Simulation summary

We ran r2SCAN on Ta2MgN4 (Cmcm, No. 63) and found that its Ta 5d PDOS per atom integrated over occupied states is 2.7, its mean energy of the filled tantalum 5d states measured from the valence band edge is -4.06 eV, its N 2p PDOS per atom integrated over occupied states is 4.3 and its mean energy of the filled nitrogen 2p states measured from the valence band edge is -3.06 eV.

When Hf6CO (P-31c, No. 163) is calculated with r2SCAN, the Hf 5d PDOS per atom integrated over occupied states is 2.9, the hafnium 5d band centre (filled states only, Fermi level at zero) is -1.85 eV, the C 2p PDOS per atom integrated over occupied states is 3.3, the carbon 2p band centre (filled states only, Fermi level at zero) is -3.63 eV, the O 2p PDOS per atom integrated over occupied states is 4.8 and the oxygen 2p band centre (filled states only, Fermi level at zero) is -7.29 eV.